The (11-20) surface of Bi (P63/mmc) (10.7 Å film) was studied in PBEsol+D3(BJ) (remark: doubtful), where its workfunction equals 3.72 eV. In experiments on Bi (α-As type, R-3m), the work function is 4.3 eV. A (10-10)-oriented surface of MgNiSc (P-62m) (18.2 Å film) was studied in DFT (PBEsol), where its workfunction equals 3.37 eV. Within DFT (r2SCAN), a (110)-oriented surface of L21 GaHfNi<sub>2</sub> (4.2 Å film) is found to have a workfunction of 4.02 eV. Within AM05, a (001)-oriented surface of NV<sub>3</sub>Zn<sub>2</sub> (P4<sub>1</sub>32) (9.7 Å film) is found to have a workfunction of 3.38 eV. Within DFT (r2SCAN), the (0001) surface of Mg4PdAu2 (R-3m) (14.6 Å film) is found to have a workfunction of 3.46 eV. Within DFT (PBEsol), a (100)-oriented surface of BaCoO<sub>8</sub>Te<sub>2</sub> (C2/m) (4.2 Å film) is found to have a workfunction of 6.09 eV. A (10-11)-oriented surface of Ba<sub>2</sub>Ca<sub>7</sub> (P-31m) (10.1 Å film) was studied in DFT (LDA), where its workfunction equals 2.60 eV. A film with its surfaces parallel to the (10-10) planes of PdSe<sub>2</sub>Zr<sub>6</sub> (about 13 Å thick (on the ordered crystal's own axes), with Hf for the outermost Zr) was studied in hybrid DFT (HSE06), where its workfunction equals 3.75 eV. The (100) surface of Cr3NAs (I4/mcm) (5.3 Å film) was studied in r²SCAN+rVV10 (remark: doubtful: the cells may be in different spin or electronic states, so their differences needn't come from the stated change), where its workfunction equals 3.57 eV. The (010) surface of Sc2AgGa2 (C2/m) (4.2 Å film) was studied in DFT (PBEsol), where its workfunction equals 4.04 eV. A (101)-oriented surface of Bi<sub>2</sub>Fe (I4/mcm) (4.4 Å film) was studied in hybrid DFT (HSE06), where its workfunction equals 3.83 eV. A (110)-oriented surface of Hf<sub>3</sub>Ir<sub>2</sub>Mn (P4/mmm) (9.2 Å film) was studied in r²SCAN+rVV10, where its workfunction equals 4.16 eV. Within DFT (PBEsol), a (11-20)-oriented surface of Ag<sub>3</sub>Al<sub>4</sub> (R-3m) (5.9 Å film) (remark: doubtful: the cells may differ in a second way, such as a distortion that only some of them made, so their differences needn't come from the stated change) is found to have a workfunction of 4.41 eV. The (001) surface of La3Ni3Ge2 (Cmcm) (7.9 Å film) was studied in r²SCAN+rVV10, where its workfunction equals 3.29 eV. A (110)-oriented surface of AlFeRuTi (F-43m) (8.4 Å film) was studied in DFT (r2SCAN) (remark: doubtful), where its workfunction equals 4.60 eV. Within DFT (PBEsol), a (10-10)-oriented surface of NbSiTi (P-62m) (17.6 Å film) is found to have a workfunction of 4.23 eV. The (10-10) surface of Sr2Cu3Al6 (P-62m) (20.1 Å film) was studied in HSEsol+SOC, where its workfunction equals 2.94 eV. A (110)-oriented surface of ordered Hf<sub>0.8</sub>Zr<sub>0.2</sub>Co (P4/mmm) (8.8 Å film) was studied in r²SCAN+rVV10, where its workfunction equals 4.14 eV. Within DFT (PBEsol), a (110)-oriented surface of neodymium chromate(V) (NdCrO<sub>4</sub>) (I4<sub>1</sub>/amd) (5.1 Å film) is found to have a workfunction of 4.49 eV. A sheet of IrNi3Se8 (P-3m1) (2 layers) was studied in rVV10, where its workfunction equals 5.39 eV. Within DFT (PBEsol), a (100)-oriented surface of Ag<sub>2</sub>Au<sub>2</sub>BiSn (I4mm) (8.3 Å film) is found to have a workfunction of 4.32 eV. Within BEEF-vdW, V<sub>F</sub><sup>×</sup> (site 2 of 2) in a sheet of F<sub>2</sub>ORe (32-atom cell) (remark: doubtful) is found to have a workfunction of 7.07 eV. A (001)-oriented surface of PPdSr (P2<sub>1</sub>3) (6.4 Å film) was studied in BLYP, where its workfunction equals 3.11 eV. Within MGGAC, a free-standing 2D crystal of Se<sub>8</sub>SnTi<sub>2</sub>Zr (C2/m) (2 layers) is found to have a workfunction of 6.27 eV. Within SG4, a film with its surfaces parallel to the (0001) planes of Cu<sub>2</sub>Sn<sub>3</sub> (about 8 Å thick, with Ni for the outermost Cu) is found to have a workfunction of 3.93 eV. A (10-10)-oriented surface of RuTi<sub>5</sub> (P6<sub>3</sub>/mmc) (9.4 Å film) was studied in DFT (PBEsol), where its workfunction equals 3.88 eV. Within DFT (r2SCAN), the (11-20) surface of RhTeS2 (R-3m) (3.5 Å film) is found to have a workfunction of 5.17 eV. Within DFT (PBEsol), the (11-20) surface of PtPd (P-6m2) (6.8 Å film) is found to have a workfunction of 4.95 eV. The (101) surface of BaFe2Si2 (I4/mmm) (7.6 Å film) was studied in DFT (PBEsol), where its workfunction equals 3.20 eV. A (100)-oriented surface of IrNb<sub>8</sub> (I4/mmm) (9.7 Å film) was studied in DFT (r2SCAN), where its workfunction equals 3.72 eV. The (11-20) surface of ScZrN2 (R-3m) (9.6 Å film) was studied in DFT (PBEsol), where its workfunction equals 2.56 eV. Within DFT (r2SCAN), the (001) surface of Sr2IrN2 (I4/mmm) (6.2 Å film) is found to have a workfunction of 1.36 eV.